First-principles data

r2SCAN predicts that Re4CoNiSn6 (space group Immm) (remark: doubtful: the cell and its end members may not have kept one structure) has a ΔH$_{mix}$ relative to Re$_{2}$CoSn$_{3}$ (Cmmm) and Re$_{2}$NiSn$_{3}$ (Cmmm) of -7.594 meV atom⁻¹.